compound & symmetry & case & functional & remark & result \\
\hline
sinoite (Si2N2O) & - & substitutional germanium impurity at the silicon site, 1/12 substitution & PBE & - & computed largest gap near E_F 4.566 eV; computed E_gap (HOMO-LUMO) 4.566 eV \\
MgSn2ZnO4 & P4/mmm & - & PBEsol & - & density 6.120 g/cm^3; mean nearest-neighbour distance 2.337 angstrom; cell parameter a 4.765 angstrom; lattice constant c 4.673 angstrom; average distance d_avg from Mg to the 6 nearest atoms 2.367 angstrom; average distance d_avg from Sn to the 6 nearest atoms 2.367 angstrom \\
ZrTiSi4 & P2/c & (001) surface, 4.3 Å film & r²SCAN & - & mean nearest-neighbour distance 2.460 angstrom; separation of the film's two opposite outermost atomic planes 3.010 angstrom; shortest nearest-neighbor distance 2.387 angstrom \\
Mg3ZnSi4N8 & P1, no. 1 & - & PET-OMAD-S (machine-learned potential) & - & transverse sound velocity v_t of the polycrystalline aggregate 5.403 km/s; θ_D from elastic constants 814.2 K \\
cubic Laves phase NaPt2 & - & neutral oxygen at an interstitial site, 24-atom simulation cell & rSCAN & - & electronic density of states near the Fermi level (within about 0.4 eV) 0.408 states/eV per atom \\
TiGeSi & Fdd2, no. 43 & - & PW91 & doubtful: it includes the strain energy of another functional's geometry & formation enthalpy -0.44 eV atom⁻¹ \\
NaBiS2 & Fdd2, no. 43 & (010) facet, 11.6 Å thick & PBE & - & ionization energy 4.85 eV \\
ordered Cd0.75Zn0.25Se & Pmm2, no. 25 & - & PET-OMat-S+D3(BJ) (machine-learned potential) & - & average volume per atom 27.1 Å3/atom \\